compound & space group & theory & E$_{VBM}$ − E$_{VBM}$(opposite spin) [eV] & fully spin-polarised energy range at the bottom of the conduction band [eV] \\
\hline
Tb2CuGe4O12 & P-1, No. 2 & r2SCAN+U & 0.18 & 1.11 \\
rhombohedral mercury chromium bromide HgCrBr$_{3}$ & R$\bar{3}$ & r2SCAN+U+rVV10 & 0.02 & 1.24 \\
Cs3Na2UCl9 & P-3m1, No. 164 & r2SCAN+U & 0.08 & 0.91 \\
NaCeIn2Br6 & R3 & r2SCAN+U & 0.46 & 0.86 \\
tetragonal Np$_{2}$O$_{2}$BrCl & P4mm & r2SCAN+U & 2.87 & 0.32 \\
triclinic C$_{24}$H$_{24}$CuN$_{6}$O$_{14}$S$_{2}$ & P$\bar{1}$ & r2SCAN+rVV10 & 0.27 & 0.38 \\
graftonite-type Mn$_{3}$P$_{2}$O$_{8}$ & P2$_{1}$/c & r2SCAN+U & 0.24 & 0.35 \\
Rb2KWCl8 & P-1 & r2SCAN+U+rVV10 & 0.01 & 0.60 \\
Sr2AgF6 & Cmce & DFT (r2SCAN) & 0.62 & 3.52 \\
K3GdAs2S8 & C2/c & r2SCAN+rVV10 & 0.02 & 0.00 \\
AcIrF7 & P21 & DFT (r2SCAN) & 0.26 & 2.52 \\
C14H13CoNO7 & P-1 & r2SCAN+rVV10 & 0.84 & 0.03 \\
monoclinic barium manganese iron oxide BaMn$_{2}$Fe$_{4}$O$_{11}$ & Cc & r2SCAN+U & 0.31 & 0.41 \\
rhombohedral YbOCl & R$\bar{3}$m & r2SCAN+rVV10 & 0.40 & 4.02 \\
trigonal MnSb$_{2}$O$_{6}$ & P321 & r2SCAN+U & 0.17 & 0.09 \\
monoclinic copper platinum fluoride CuPtF$_{6}$ & Cc & r2SCAN+U & 0.08 & 0.81 \\